First-principles data

According to PET-MAD-S 1.6 (machine-learned potential), GaAl5P6 (P31m) (on the lattice of Al5GaAs6) has a K_0 of 53 GPa.

According to MACE-MPA-0 (machine-learned potential), TiSnSi2O8 (P3) (P3 order with 25% unlike pairs) has an atomic volume of 19 Å^3/atom.

At the PBEsol level, lanthanum disilicate (P2_1/m) (+0.5% biaxial strain in the (001) plane) (remark: without LO-TO splitting) shows a highest phonon wavenumber at q = 0 (without LO–TO splitting) of 997 cm⁻¹.

At the SCAN level, Pd3Pt4CoSi8 (Pm) shows a calculated E_gap of 0.0 eV.

At the PBE+D3(BJ) level, In4Se3S (R3m) shows an a-axis lattice constant of 4.023 Å, a unit-cell parameter c of 48.86 Å, a theoretical density of 5.297 g cm⁻³, a nearest-neighbor distance averaged over all atoms of 2.634 Å, a shortest S nearest-neighbour distance of 2.569 Å and a d_max from S to its first coordination shell of 2.569 Å.

At the PBEsol level, Sn2In2Ag (Fmm2) (at 4 GPa) shows an a-axis lattice constant of 3.494 Å, a b of 5.189 Å, a unit-cell parameter c of 24.90 Å, a theoretical density of 8.457 g cm⁻³, a nearest-neighbor distance averaged over all atoms of 2.953 Å and a shortest Ag nearest-neighbour distance of 2.822 Å.

According to r²SCAN, PdTi7Si8 (Pm) has a density of electronic states g(E) within roughly 0.4 eV on either side of the Fermi level of 0.526 states/eV per atom.

According to HSE03, ZrSn4Ge3 (P3m1) (remark: doubtful: the step to a band edge, which was taken from another method's bands, may not hold here) has a calculated E_g (direct) of 0.479 eV.

At the GFN1-xTB (tight binding) level, GaInPAs (P-4m2) (+1.5% biaxial strain in the (001) plane, other dimensions held) shows a lowest zone-center optical phonon frequency (negative if imaginary) of 38.09 cm⁻¹.

According to rigid-ion Morse (force field), ZnMg2O3 (I4/mmm) (+1.6% uniaxial strain along [100], other dimensions held) has an energy difference ΔE with respect to the unstrained lattice of 2.282 meV atom⁻¹ and a uniaxial stress σ (positive in tension) of 4.779 GPa.

According to MACE-MPA-0 (machine-learned potential), Pb2CdMgO4 (Pm) has a K_0 of 28 GPa.

According to rev-vdW-DF2, titanium diboride (P6/mmm) (on the lattice of HfB2) (remark: without LO-TO splitting) has a highest phonon wavenumber at q = 0 (without LO–TO splitting) of 751 cm⁻¹.

According to vdW-DF-cx, SnCuNiCo (P2_1/m) (+1.5% uniaxial strain along [001], other dimensions held) has a magnetic moment per atom of 0.3 μB per atom.

According to PET-OMat-S (machine-learned potential), perovskite-type RbNbO3 (Amm2) (+2.4% uniaxial strain along [001]) has an energy difference ΔE with respect to the unstrained lattice of 1.336 meV atom⁻¹ and a uniaxial stress σ (positive in tension) of 1.083 GPa.

At the PBE+D3(BJ) level, Mo2S3Te (Imm2) (+0.8% uniaxial strain along [100]) shows a d_max from S to its first coordination shell of 2.422 Å and a strain averaged over the two transverse directions of -0.145 %.

At the PBEsol level, MgNi4S6 (R-3) shows a ΔH_f of -0.5 eV per atom.